Calculated properties

[transition-state theory on rev-vdW-DF2//r²SCAN+rVV10] TiN(111), with a full layer of O in the places of the next N, and H on one O in three, 3-hexyne adsorbed, 0.93 nm² cell (remark: not checked against measurements): Arrhenius activation energy of molecular desorption (250 °C) = 0.69 eV, log10 of the rate constant of molecular desorption in s⁻¹ (150 °C) = 9.1, log10 of the rate constant of molecular desorption in s⁻¹ (250 °C) = 10.7, log10 of the rate constant of molecular desorption in s⁻¹ (350 °C) = 11.7, log10 of the rate constant of molecular desorption in s⁻¹ (450 °C) = 12.4
[r²SCAN on HSE06 geometries] InGaZnO4 (P2/m), Li on Zn's site, Ga and Zn ordered in rows, charge 0, spin 1/2, about C1 symmetry, nucleus: Zn with 4 O at 1.97 to 2.03 Å, 2.03 Å from the atom with the most spin (remark: the isotropic part lacks core polarization): isotropic ⁶⁷Zn hyperfine coupling a = -15.0 MHz, axial ⁶⁷Zn hyperfine coupling b (A∥ = a + 2b) = -1.29 MHz
[ωB97M-V without VV10//ωB97X-D3(BJ)] gaseous BrF2, name: bromine difluoride (remark: not checked against measurements): mean static electronic polarizability = 4.53 Å³
[r²SCAN+rVV10] Mo_5/ZrN(100) (clean surface), lowest form found, unreacted with the surface (remark: this method missed its lab check): binding energy per atom against isolated adatoms (positive if bound) = 1.47 eV, energy to detach one atom as an isolated adatom = 1.51 eV, energy per atom relative to the bulk metal = 1.82 eV, binding energy per atom against free atoms (positive if bound) = 4.17 eV, energy to split into adsorbed clusters of 3 and 2 atoms = 2.76 eV
[r²SCAN + spin-orbit coupling + Boltzmann transport with a constant mean free path] orthorhombic MoB, r2SCAN structure, axes c < a < b (remark: not checked against measurements): transverse orbital magnetoresistance Δρ/ρ (averaged over three axes, with field times mean free path at 100 T nm) = 0.77 %, transverse orbital magnetoresistance Δρ/ρ (averaged over three axes, with field times mean free path at 1000 T nm) = 25 %, longitudinal orbital magnetoresistance Δρ/ρ (averaged over three axes, with field times mean free path at 100 T nm) = 0.42 %, longitudinal orbital magnetoresistance Δρ/ρ (averaged over three axes, with field times mean free path at 1000 T nm) = 15 %
[rev-vdW-DF2] cyclo[C(CH2CH3)(O)CHCHCHCHCH](ads) on Ru(0001): net Bader charge on the adsorbate = -0.78 e, work function change on adsorption (one adsorbate per 1.02 nm²) = -0.89 eV, highest harmonic wavenumber of the adsorbate = 3052 cm-1
[PBEsol on HSE06 geometries] α-quartz SiO2 (P3221), H interstitial defect neighboring a H interstitial defect, charge -1, spin 1/2, about C2 symmetry, nucleus: O with 2 Si at 1.61 Å, 3.07 Å from the atom with the most spin, mean of 2 alike (remark: this charge is never the stable one): isotropic ¹⁷O hyperfine coupling a = -1.64 MHz, axial ¹⁷O hyperfine coupling b (A∥ = a + 2b) = -0.62 MHz, quadrupole coupling eQVzz/h of ¹⁷O = -5.17 MHz, net spin on the atom (in its Voronoi cell) = 0.004 electrons
[B2GP-PLYP-D3(BJ)//ωB97X-D3(BJ)] dissociative ionization of gaseous BH3(PH3) into BH2(PH3) + H⁺ + 2 e⁻ by electron impact (remark: not checked against measurements): thermochemical threshold energy at 0 K = 17.41 eV